First-principles data

## monoclinic HgZnSTe in P2, No. 3, Sb_Te (next to 1 Hg and 3 Zn), doped with 8.33% antimony
r²SCAN+D3(BJ)-ATM results
calculated widest DOS gap near the Fermi level E_F: 0.795 eV
calculated energy gap between occupied and unoccupied states: 0.000 eV

## monoclinic CsRbNa2Cd2O4 in C2, No. 5
DFT (PBEsol) results
electron band mass: 0.30 mₑ